When gaseous CF3CH=CHF (name: (E)-1,3,3,3-tetrafluoropropene) is calculated with binary-encounter-Bethe (BEB) theory on G0W0 levels//ωB97X-D3(BJ) (remark: this method missed its lab check), the peak total electron-impact ionization cross section is 10.1 Å². We ran binary-encounter-Bethe (BEB) theory on G0W0 levels//ωB97X-D3(BJ) on gaseous MoCl5(OMe2) (name: pentachloro(dimethyl ether)molybdenum) (remark: not checked against measurements) and found that its peak total electron-impact ionization cross section is 30.6 Å² and its electron energy at the peak of the ionization cross section is 70 eV. When gaseous GeHBr (name: bromogermylene) is calculated with binary-encounter-Bethe (BEB) theory on Hartree-Fock orbitals with an ωB97M-V threshold (remark: this method missed its lab check), the peak total electron-impact ionization cross section is 8.42 Å². We ran binary-encounter-Bethe (BEB) theory on G0W0 levels//ωB97X-D3(BJ) on gaseous BaF2 (name: barium difluoride) (remark: this method missed its lab check; too low, as an outer core shell is left out) and found that its peak total electron-impact ionization cross section is 6.40 Å². When gaseous Mo(NtBu)H (name: (tert-butylimido)hydridomolybdenum) is calculated with binary-encounter-Bethe (BEB) theory on G0W0 levels//ωB97X-D3(BJ) (remark: not checked against measurements), the peak total electron-impact ionization cross section is 20.6 Å² and the electron energy at the peak of the ionization cross section is 70 eV. When gaseous RhCp(NH3) (name: ammine(cyclopentadienyl)rhodium) is calculated with binary-encounter-Bethe (BEB) theory on G0W0 levels//ωB97X-D3(BJ) (remark: not checked against measurements), the peak total electron-impact ionization cross section is 26.0 Å² and the electron energy at the peak of the ionization cross section is 68 eV. When gaseous TeO2Br2 (name: dibromodioxotellurium) is calculated with binary-encounter-Bethe (BEB) theory on G0W0 levels//ωB97X-D3(BJ) (remark: this method missed its lab check), the peak total electron-impact ionization cross section is 14.6 Å². We ran binary-encounter-Bethe (BEB) theory on G0W0 levels//ωB97X-D3(BJ) on gaseous PH2(NH2) (name: aminophosphine) (remark: this method missed its lab check) and found that its peak total electron-impact ionization cross section is 7.39 Å².